Ba2Au3Ga5 (Ibam) by DFT-r2SCAN → resistivity ρ at 300 K 59.4 μΩ cm
ScNiZn (Cmcm) by DFT-r2SCAN → resistivity ρ at 300 K 17.2 μΩ cm
TiFe (Pm-3m) by DFT-r2SCAN → resistivity ρ at 300 K 6.6 μΩ cm [measured: resistivity = 16.7 μΩ cm (CsCl type, 298 K, residual resistivity ratio 8)]
Dy2IrAg (Fm-3m) by DFT-r2SCAN → resistivity ρ at 300 K 14.8 μΩ cm
V3Mo2Tc3 (Pmmm) by DFT-r2SCAN → resistivity ρ at 300 K 7.7 μΩ cm
Zr2NH2 (P-3m1) by DFT-r2SCAN → resistivity ρ at 300 K 17.7 μΩ cm
alpha-Zr5Si4 by DFT-r2SCAN → resistivity ρ at 300 K 82.5 μΩ cm
CaAu2Si2 (I4/mmm) by DFT-r2SCAN → resistivity ρ at 300 K 13.4 μΩ cm
LiPdGa (P-3m1) by DFT-PBEsol → resistivity ρ at 300 K 8.4 μΩ cm
Tb2ReC2 (Pnma) by DFT-r2SCAN → resistivity ρ at 300 K 54.7 μΩ cm
Ti2BeB3 (Imm2) by DFT-r2SCAN → resistivity ρ at 300 K 9.2 μΩ cm